- AlMn2Nb2 [C2/m, #12]: r2SCAN V/N 15.3 Å³/atom
- ZrMnP2S [Pbcm], no spin: r2SCAN+rVV10 V/N 14.9 Å³/atom